Computed values

At the MACE-MPA-0 (machine-learned potential) level, Na2Pd3 [Immm] shows a min. optical phonon freq. at Γ (imag. as negative) of 36.52 cm^-1. At the r²SCAN level, ScRuNiGa [F-43m] (same cell size and shape as ScRuNiAl) shows a min. optical phonon freq. at Γ (imag. as negative) of 188.3 cm^-1. According to PET-OMat-S (machine-learned potential), Mg4CuSi [I422] has a min. optical phonon freq. at Γ (imag. as negative) of 119.5 cm^-1. According to GGA-PBEsol, BeHF [I212121] has a min. optical phonon freq. at Γ (imag. as negative) of 126.1 cm^-1, a one-third of the trace of the high-frequency dielectric tensor of 2.162 and a direction-averaged n(0) of 1.470. At the SevenNet-l3i5+D3(BJ) (machine-learned potential) level, CaAs2S4 [R-3m] shows a min. optical phonon freq. at Γ (imag. as negative) of 24.04 cm^-1. According to CHGNet 0.3.0 (machine-learned potential), BaMnWO6 [P312] (-2% [11-20] uniaxial strain) has a min. optical phonon freq. at Γ (imag. as negative) of 69.04 cm^-1. According to GGA-PBEsol, Ag5Al [P4/mmm] (under an applied pressure of 6 GPa) has a min. optical phonon freq. at Γ (imag. as negative) of 65.56 cm^-1. According to r²SCAN, SrRuTeO6 [P312] (under an applied pressure of 20 GPa) has a min. optical phonon freq. at Γ (imag. as negative) of 73.51 cm^-1. At the r²SCAN level, silver thiophosphate (Ag3PS4) [Pmn21] shows a min. optical phonon freq. at Γ (imag. as negative) of 23.69 cm^-1. At the GGA-PBEsol level, SnAgGe [F-43m] (same cell size and shape as SnPtGe) shows a min. optical phonon freq. at Γ (imag. as negative) of 130.6 cm^-1. According to GGA-PBEsol, Ti3ReNi2 [P4/mmm] has a min. optical phonon freq. at Γ (imag. as negative) of 100.9 cm^-1. According to GGA-PBEsol, CsRb2MnO4 [I-4] (same cell size and shape as CsRb2ReO4) has a min. optical phonon freq. at Γ (imag. as negative) of -106.6 cm^-1.